DFT results

Task: estimate the MACE-MPA-0 (machine-learned potential) result for ZrSn$_{3}$O$_{8}$ in I$\bar{4}$2m (remark: doubtful: the cell and its end members may not have kept one structure).
Answer: ΔH$_{mix}$ relative to SnO$_{2}$ (P42/nmc) and ZrO$_{2}$ (P42/nmc) 5.011 meV atom⁻¹